Simulation summary

Q: What does PBE0 give for K_i–Hf_Si in α-quartz silicon(IV) oxide (remark: the host may rearrange around Hf_Si–K_i(-1); the host may rearrange around K_i(-1))?
A: The binding energy Eb (positive if bound) for (Hf_Si–K_i)^-1 formed from Hf_Si^0 + K_i^-1 is 0.73 eV.

Task: estimate the r2SCAN+rVV10 result for the C4H16I4N2O2Pb (001) surface (space group P21/c) (outermost layer I (out of HI), subsurface H, H (out of HI) and H).
Answer: outward relaxation of surface I atoms relative to the slab center -0.35 Å

Task: estimate the r²SCAN result for paired Ba-on-Sr and Sr-on-Ba antisites in BaSr3In (space group P21/c) (charge: 0).
Answer: antisite pair formation energy (nearby sites) -0.07 eV

Task: estimate the r2SCAN+rVV10 with HSE06 band edges result for the point defect Br_S in arsenic(II) sulfide (space group Pbcn) (crystallographic site 8d, x/a = 0.13, y/b = 0.12, z/c = 0.45).
Answer: (+1/0) defect level above the top of the valence band 0.92 eV, (+1/0) defect level below the bottom of the conduction band 0.29 eV, (0/-1) defect level above the top of the valence band 1.20 eV and (0/-1) defect level below the bottom of the conduction band 0.01 eV

Q: What does r2SCAN+rVV10 with HSE06 band edges give for the point defect v_Zn in ordered Cd0.75Zn0.25Te (space group I-42m) (growth conditions giving the lowest defect formation energy)?
A: The midgap formation energy is 0.88 eV.

Task: estimate the r²SCAN result for the HfTi2Pt4Sb4 (101) surface (space group I-42m) (outermost layer half a layer of Sb, subsurface Pt, from the bulk band edges).
Answer: E_vac − E_VBM 4.9 eV

Q: What does r2SCAN with HSE06 band edges give for the point defect v_Cs in Cs2I4O11 (space group P21/c) (Wyckoff 4e, x = 0.12, y = 0.25, z = 0.06, equilibrated with the competing phases the compound would decompose into)?
A: The formation energy (charge -1, Fermi level at VBM) is 2.48 eV.

Task: estimate the r²SCAN result for the (11-22) surface of SrSiTeO6 (space group P312) (ending in O over O, from the bulk band edges).
Answer: EA 3.3 eV